Computed values

| formula | system | method | remark | result |
|---|---|---|---|---|
| RuCp2 adsorbed on β-Si3N4(0001) with 6.0 Cl and 6.0 NH per nm² | molecular adsorption, coverage 0.67 nm⁻² | rev-vdW-DF2//r²SCAN+rVV10 | not checked against measurements | adsorption energy (negative if bound) -0.37 eV |
| HNMe2 adsorbed on bare tetragonal SrTiO3(001), SrO-ended | coverage 0.83 per nm², intact | rev-vdW-DF2//r²SCAN+rVV10 | the real surface's reconstruction is left out | adsorption energy (negative if bound) -0.79 eV |
| Si2Cl6 adsorbed on Si-terminated IrSi(011) (axes b < a < c) precovered with 7.6 Cl per nm² | 1.57 nm² cell | rev-vdW-DF2 | this method missed its lab check on clean surfaces | adsorption energy (negative if bound) -0.42 eV; change in adsorption energy from the clean surface (positive if weaker) 0.14 eV |
| hexafluoroacetylacetone (enol) adsorbed on hydroxylated β-Ga2O3(010), with 5.8 terminal OH and 5.8 bridging OH per nm² | coverage 0.73 per nm², intact | RPBE-D3//r²SCAN+rVV10 | not checked against measurements | adsorption energy (negative if bound) -0.42 eV |
| Al(N(CH3)2)3 adsorbed on Al/Sc-terminated Al3Sc(111) precovered with 2.5 (Cp) per nm² | slab cell with a surface area of 2.03 nm² | r²SCAN+rVV10//rev-vdW-DF2 | the same calculation in rev-vdW-DF2 missed its lab check on clean surfaces; the surface itself rearranges | adsorption energy (negative if bound) -1.18 eV; change in adsorption energy from the clean surface (positive if weaker) 0.95 eV |
| IrH(CO)4 adsorbed on Ir(111) precovered with 7.4 O per nm² | 1.61 nm² cell | optB88-vdW//rev-vdW-DF2 | the same calculation in rev-vdW-DF2 missed its lab check on clean surfaces; an adsorbed state may be short-lived | adsorption energy (negative if bound) -1.80 eV |
| MoCl₅ on Cl-precovered Mo(321) (7.2 Cl/nm²) | slab cell with a surface area of 1.11 nm² | rev-vdW-DF2 | this method missed its lab check on clean surfaces; the layer rearranges into a higher form than its reference, and a lower one may exist | adsorption energy (negative if bound) -2.94 eV |
| triethylaluminum adsorbed on the bare copper (100) surface | molecular adsorption, coverage 0.99 nm⁻² | vdW-DF2 | the same calculation in r2SCAN+rVV10 missed its lab check; counts from the monomer, though the vapour can be largely dimers | adsorption energy (negative if bound) -0.69 eV |